compound & symmetry & system & functional & result & measured \\
\hline
Ta5NbN3 & Cm & - & r²SCAN & average volume per atom 13.3 A^3/atom & - \\
Ag2V3S6Te & P-62m & +2.4% uniaxial strain along [1-100] & r²SCAN & average strain perpendicular to the loading direction -0.473 % & - \\
Ta2NbWCo12 & I4/mmm, #139 & biaxially strained by +0.8% in the (001) plane & GGA-PBEsol & εzz (z normal to the (001) plane) -0.737 % & - \\
Ta2O5 & Pmmn, #59 & - & GGA-PBE & a-axis lattice constant 3.870 angstrom; cell parameter along the b axis 13.13 angstrom; cell parameter along the c axis 3.905 angstrom; mass per unit volume 7.398 g/cm3; mean nearest-neighbour distance 1.924 angstrom; d_min(Ta–any atom) 1.885 angstrom & Ta2O5 (phase not stated): density = 8.311 g/cm³ \\